First-principles data

1. Ni$_{2}$PdCo (11$\bar{2}$0) surface in R3m, #160, 6.4 Å slab: DFT-r2SCAN surface energy 2.0 J/m²
2. PtTl$_{2}$Cl$_{4}$Br$_{2}$ in I4/mmm, #139: HISS m$_{e}$* 0.60 m_e
3. Ir$_{8}$ZrY$_{3}$ in Cm, #8, Hf on the Y site (next to 12 Ir, 1 Y and 3 Zr), 1 of 9 replaced: DFT-PBEsol density of states within about 0.4 eV of the Fermi energy 0.758 states/eV per atom
4. Ti$_{2}$Se$_{3}$ (010) surface in P2$_{1}$/m, #11, 3.5 Å slab: r²SCAN+D3(BJ) density of states within about 0.2 eV of the Fermi energy 0.759 states/eV per atom